First-principles data

- CdAsSe2Cl in C2/m: r²SCAN+rVV10 hole mass along the b-axis 0.66 m_0, hole effective mass along a direction 9° from [10−1] 0.81 m_0, hole effective mass along a direction 9° from [101] 1.2 m_0
- C$_{10}$H$_{10}$O$_5$Pb in P-1: r²SCAN+rVV10 hole effective mass along a direction 17° from [01−1] 1.1 m_0, m* of holes at 8° from the normal to (100) 2.7 m_0, hole effective mass along a direction 6° from [011] 5.5 m_0
- TlAlOS in Pca21: r²SCAN+rVV10 m$_h$* (∥ c) 0.52 m_0, hole effective mass along a 0.88 m_0, hole mass along the b-axis 17 m_0
- TlNaS$_2$O$_7$ in P-1: r2SCAN m* of holes at 23° from the a-axis 4.4 m_0, hole effective mass along a direction 16° from [110] 6.4 m_0, hole eff. mass (10° from ab-plane normal) 8.8 m_0
- Fe$_2$O$_3$H$_3$Cl in C2/m: r²SCAN+U m$_h$* (∥ c) 6.7 m_0
- SnCa$_2$SrH$_2$ in Cmcm: r2SCAN hole effective mass along a 0.19 m_0, hole mass along the b-axis 1.6 m_0, m$_h$* (∥ c) 1.6 m_0
- GdAgP4O12 in P21/c: r2SCAN effective hole mass along a direction tilted 5° from the c axis 26 m_0
- U$_2$NiO$_6$ in P321: r²SCAN+U m$_h$* (∥ c) 46 m_0
- URb$_2$O$_2$F$_4$ in C2/m: r2SCAN m* of holes at 10° from the normal to (100) 11 m_0, hole mass along the b-axis 33 m_0
- C19H14Cl2N2O in P-1: r²SCAN+rVV10 m* of holes at 6° from the a-axis 4.9 m_0, hole effective mass along a direction 23° from [1−1−1] 33 m_0
- Ga$_2$SrAs$_2$ in P6$_3$/mmc: r2SCAN in-plane (ab) hole effective mass 0.49 m_0, m$_h$* (∥ c) 0.045 m_0
- RbAc$_2$NpO$_8$ in P2/m: r2SCAN m* of holes at 18° from the normal to (100) 1.9 m_0, effective hole mass along a direction tilted 18° from the c axis 7.2 m_0